{"compound": "SnRbCsF6", "space_group": "P3m1, trigonal", "system": "ε_biax = +1% in the (10-10) plane", "method": "GLLB-SC", "orientationally averaged effective hole mass (harmonic average) [m_e]": 2.194}
{"compound": "MgGeO2", "space_group": "C2/m", "method": "LDA", "orientationally averaged effective hole mass (harmonic average) [m_e]": 0.684}
{"compound": "Ti2Sn3O10", "space_group": "Cmmm", "method": "r2SCAN", "orientationally averaged effective hole mass (harmonic average) [m_e]": 1.638, "relative energy vs. Cmm2 ordering [meV/atom]": -3.813}
{"compound": "tausonite (TiSrO3)", "method": "PBE", "remark": "doubtful", "orientationally averaged effective hole mass (harmonic average) [m_e]": 1.185}
{"compound": "SnMgPb3S5", "space_group": "I4mm, tetragonal", "system": "ε_biax = +3% in the (100) plane", "method": "PBEsol", "remark": "doubtful: the gap is so narrow that the bands may be inverted", "orientationally averaged effective hole mass (harmonic average) [m_e]": 0.273}
{"compound": "Pb2SnHfO6", "space_group": "P4/mmm", "method": "LDA", "orientationally averaged effective hole mass (harmonic average) [m_e]": 0.468}
{"compound": "AlInMgO4", "space_group": "R3m, rhombohedral", "system": "-1% uniaxial strain parallel to [1-100]", "method": "PBE+D3(BJ)", "remark": "doubtful", "orientationally averaged effective hole mass (harmonic average) [m_e]": 2.610}
{"compound": "ordered BaZr0.5Ti0.5O3", "space_group": "P4/mmm, tetragonal", "system": "P = 8 GPa", "method": "rev-vdW-DF2", "remark": "doubtful", "orientationally averaged effective hole mass (harmonic average) [m_e]": 1.151}
{"compound": "SnSi7C8", "space_group": "Pm", "method": "TPSS", "orientationally averaged effective hole mass (harmonic average) [m_e]": 0.661}
{"compound": "AgNaCl2", "space_group": "P-3m1, trigonal", "method": "LDA", "orientationally averaged effective hole mass (harmonic average) [m_e]": 1.209, "relative energy vs. P3m1 ordering [meV/atom]": -2.235}
{"compound": "ordered Ba0.5Sr0.5TiO3", "space_group": "I4mm, tetragonal", "system": "shear strain of +1.8% between the [100] and [001] directions", "method": "PBEsol", "remark": "doubtful: the cells may differ in a second way, such as a distortion that only some of them made, so their differences needn't come from the stated change", "orientationally averaged effective hole mass (harmonic average) [m_e]": 1.182, "strain-induced change in total energy [meV/atom]": 1.029, "tangential stress [GPa]": 1.815}
{"compound": "Na3SbSeS3", "space_group": "R3m, rhombohedral", "system": "ε_biax = -1.5% in the (0001) plane", "method": "r2SCAN", "orientationally averaged effective hole mass (harmonic average) [m_e]": 0.935, "strain-induced change in total energy [meV/atom]": 1.412, "average in-plane stress (σxx + σyy)/2 (tensile > 0) [GPa]": -0.643}